orthorhombic PdLa in Cmcm, r2SCAN structure, axes a < c < b / LAK + Boltzmann transport with a constant mean free path (remark: the same calculation in r2SCAN missed its lab check) / ordinary weak-field Hall coefficient at 295 K (negative if electron-like) (field along a): -1.75 ×10⁻¹⁰ m³/C / ordinary weak-field Hall coefficient at 295 K (negative if electron-like) (field along b): 0.309 ×10⁻¹⁰ m³/C / ordinary weak-field Hall coefficient at 295 K (negative if electron-like) (field along c): -0.053 ×10⁻¹⁰ m³/C / ordinary weak-field Hall coefficient at 295 K (negative if electron-like) (averaged over directions): -0.498 ×10⁻¹⁰ m³/C